At the DFT-LDA level, monoclinic (P21/c) Hf0.5Zr0.5O2 with La on 6.25% of the cation sites and compensating vacancies on 1.56% of the O sites (clamped to the polar phase's (001) plane at -3% biaxial strain, in its own lowest orientation, one quasi-random Hf15Zr15La2O63 cell) (remark: not checked against measurements) shows a shortest pseudocubic lattice parameter of 4.872 Å, an intermediate pseudocubic lattice parameter of 5.068 Å and a longest pseudocubic lattice constant of 5.352 Å. At the r2SCAN on r2SCAN+rVV10 geometries level, a C atom (bonded to F and 2 C, and to 2 Co of the surface) of intact adsorbed hexafluorobutadiene on bare Co(0001) slab (at a coverage of 1.19/nm²) shows a C Bader charge (ground state) of 0.39 e, a Bader charge on C in the core-hole state, including the charge of the hole of -0.58 e and a gain in QTAIM electron population of the adsorbate due to the core hole (exaggerates the charge transfer) of 0.93. According to rev-vdW-DF2, H₂O* → OH* + H* on Mo(110) precovered with 6.2 Br/nm² (cell cross-section 1.12 nm^2) (remark: not checked against measurements) has a ΔE_rxn (species adsorbed separately) of -1.14 eV. At the r2SCAN-D4//ωB97X-D3(BJ) level, the CrOF⁻ + O dissociation channel of electron attachment to an isolated CrO₂F molecule (remark: not checked against measurements; the double hybrid and the other functionals disagree) shows a thermochemical threshold at 0 K of 3.67 eV. At the DFT (r2SCAN) level, an O atom (bonded to 1 In and 2 Ga; 3.49 Å from the defect) at interstitial H (charge -1; as a hydroxyl; nearest metals Ga at 2.4 Å, Zn at 2.6 Å, In at 2.8 Å, Ga at 3.1 Å and Zn at 3.3 Å) in InGaZnO₄ in the amorphous state (remark: such values missed their lab check; a learned potential made the glass; metals trap two of the electrons, and in HSE06 such forms are almost never as stable as charge +1; includes a lasting rearrangement of the glass) shows a C_Q(¹⁷O) of 5.54 MHz and an EFG tensor asymmetry of 0.20. According to B2GP-PLYP-D3(BJ)//ωB97X-D3(BJ), gaseous RhMeCl (name: chloro(methyl)rhodium) (remark: not checked against measurements) has a vertical IP of 8.94 eV, an adiabatic ionisation energy of 8.76 eV, an electron affinity (vertical) of 1.68 eV, an adiabatic electron affinity of 2.09 eV and an anion VDE of 2.80 eV. At the rev-vdW-DF2 on r2SCAN+rVV10 geometries level, the reaction Si-C + NH3 → Si-NH2 + H-C of one molecule with one Si-C bond in amorphous SiOCN with 11% H (modelled as Si40O40N18C10H14) (at one 1.98 Å bond picked for a low transition state and for a low product, with the attacked Si bonded to 2 O, 1 N and 1 C, and the leaving C to 2 H and 2 Si at angles of 97°, 109° and 140° to the bond) (remark: the same calculation in r2SCAN+rVV10 missed its lab check on reaction energies; the glass is a bond-switching model) shows a reaction energy relative to the gas-phase molecule and the pristine glass (negative = exothermic) of -2.05 eV. According to optB88-vdW//rev-vdW-DF2, Al(C2H5)3Br adsorbed on Al-terminated Al3Ta(110) (remark: the same calculation in rev-vdW-DF2 missed its lab check) has a formation energy relative to Al(s), HBr(g), CH₄(g) and H₂(g) of 1.22 eV.